homonuclear pair of neutral tantalum atoms in isolation, lowest-energy electronic solution found, vs. two non-interacting atoms by scalar-relativistic Hartree-Fock (remark: not checked against measurements; lacks spin-orbit coupling, which matters here) → interaction energy at a separation of 1.8 Å 5.040 eV, interaction energy at a separation of 2 Å 1.995 eV
baddeleyite-type hafnium(IV) oxide, Mo substitutional on Hf (Mo$_\text{Hf}$), charge 0, spin 1, about C1 symmetry, nucleus: Hf with 7 O at 2.05 to 2.25 Å, 3.42 Å from the atom with the most spin by DD-PBE0 on HSE06 geometries → net spin within the atom's Voronoi cell 0.003 electrons
gaseous HfCpCl2⁺, singlet, cation of: dichloro(cyclopentadienyl)hafnium by ωB97X-D3(BJ) → Hirshfeld charge of the hafnium atom 0.88 e, Hirshfeld charge on the Cp ligand 0.33 e, per-atom Cl Hirshfeld charge -0.10 e
hcp Ru(0001) – Os$_2$Al$_3$-type Ru$_2$Al$_3$(110) heterointerface, layers listed bottom to top, 15:3 commensurate supercell, up to 1.8% strain, close-packed directions misaligned by 25° between successive crystals by PBEsol + Landauer transport (remark: the same calculation in r2SCAN missed its lab check on sharp joins of pure metals; an idealized interface) → resistance-area product 1.85 fΩ m², 1 − T̄ for electrons incident from the lower Ru (T̄ = mean transmission probability) 81.0 %, mean electron reflection probability for incidence from the upper Ru$_2$Al$_3$ 38.3 %, Landauer conductance divided by cross-sectional area 0.3218 ×10¹⁵ S/m²
dimerized (100) face of Si$_{0.5}$Ge$_{0.5}$ (2×1 reconstruction, every dimer atom singly Cl-terminated), SiH4 adsorbed, supercell area of 1.22 nm² by transition-state theory on optB88-vdW//r2SCAN+rVV10 (remark: not checked against measurements; one random arrangement of the alloy) → activation energy for molecular desorption from the Arrhenius equation at 250 °C 0.08 eV, log10 k$_{des}$ (k$_{des}$ in s⁻¹) for desorption of the intact molecule at 150 °C 12.1, log10 k$_{des}$ (k$_{des}$ in s⁻¹) for desorption of the intact molecule at 250 °C 12.3, log10 k$_{des}$ (k$_{des}$ in s⁻¹) for desorption of the intact molecule at 350 °C 12.4, log10 k$_{des}$ (k$_{des}$ in s⁻¹) for desorption of the intact molecule at 450 °C 12.4
tetragonal (P42/nmc) ZrO2 with La on 6.25% of the cation sites, Gd on 6.25% of the cation sites and compensating vacancies on 3.12% of the O sites, stress-free, one quasi-random Zr28La2Gd2O62 cell by LDA (remark: the same calculation in r2SCAN+rVV10 missed its lab check) → mean strain-clamped static permittivity, electronic plus ionic 32.3, lowest principal low-frequency permittivity at constant strain, electronic plus ionic 25.3, intermediate principal static dielectric constant at constant strain 32.0, highest principal static relative permittivity at constant strain 39.7
Ru [P63/mmc], Ti-C pair (Ti on Ru's site and interstitial C), 96-site supercell, 3.34 Å apart, sharing 3 host neighbours, C beside 6 Ru by r2SCAN → shortest C-Ru interatomic distance 1.99 Å
InGaZnO$_4$ in the amorphous phase, O atom (of those within 4 Å) whose 1s level changes most at interstitial H (charge -1) by LAK ΔSCF on r2SCAN geometries (remark: not checked against measurements; a learned potential made the glass; without the cell's charged background, about 0.2 eV higher per unit of positive charge; some sites aren't minima in HSE06; some sites include a lasting rearrangement of the glass; most sites probably have a lower form) → O 1s BE shift vs. the defect-free film's O mean (average of 63 sites) -0.32 eV, lowest of 63 site-resolved oxygen 1s binding-energy shifts, with the oxygen mean in the defect-free film taken as zero -1.22 eV, highest of 63 site-resolved oxygen 1s binding-energy shifts, with the oxygen mean in the defect-free film taken as zero 0.84 eV, chemical shift of the O 1s binding energy with respect to its average in the defect-free film, averaged over the 3 O atoms bound to 2 Ga and 1 Zn -0.31 eV, chemical shift of the O 1s binding energy with respect to its average in the defect-free film, averaged over the 4 O atoms bound to 1 Ga and 2 Zn -0.44 eV, chemical shift of the O 1s binding energy with respect to its average in the defect-free film, averaged over the 8 O atoms bound to 2 In and 1 Ga -0.60 eV
CuAu-I ordered InGaAs2 [P-4m2], As on Ga's site, an ordered alloy, in its lowest form at each charge by HSE06 (remark: not checked against measurements) → relaxation volume in charge state 0 11.7 Å^3, slope of the defect formation energy versus biaxial strain in the (001) plane (tensile positive) for charge state 0 -68 meV/%, strain coefficient of the formation energy under uniaxial tensile stress along [100] of the tetragonal cell, charge 0 -33 meV/%
CH$_3$C(C)O* ⟶ CH$_3$CC* + O* at the Si-terminated (011) facet of RhSi (MnP structure type, lattice constants b < a < c) by RPBE//rev-vdW-DF2 (remark: not checked against measurements) → ΔE$_r$ (each adsorbed species calculated separately) 0.74 eV
Ir(111) with Pd in a quarter of its top layer by RPBE (remark: the added element's arrangement is assumed) → vacuum work function 5.23 eV
4H-SiC [P63mc], interstitial B, 4H polytype, charge +1, no free-carrier scattering, 1e20 defects/cm³, averaged over directions by HSE06 (partly with r2SCAN force constants) + T-matrix and Boltzmann transport (remark: the same calculation in r2SCAN missed its lab check on dopants that give free carriers; the defect's scattering is probably a little low; from a small supercell, whose images affect the defect strongly) → κ$_L$ (300 K, boundary MFP 20 nm) 25.8 W/m·K, κ$_L$ (300 K, boundary MFP 100 nm) 58.7 W/m·K, κ$_L$ (300 K, boundary MFP 1000 nm) 129 W/m·K